DFT results

At the r2SCAN+rVV10 level, a surface Hf atom (bonded to 6 O, and to O of the adsorbate; 1.8 Å below the adsorbate-free surface's top heavy atom; one of 2 alike) beside reacted EtCOOH (split into C3H5O2 (on Hf) and H (on O)) on hydroxylated m-HfO2(-111) slab with 2.3 singly coordinated and 2.3 bridge-bonded OH groups per nm² of surface (surface concentration Γ = 0.76 nm⁻²) (remark: other products may be lower) shows a length of the shortest hafnium–oxygen bond of 2.07 Å, a longest Hf–O bond length of 2.26 Å and a bond length between surface Hf and adsorbate O of 2.20 Å.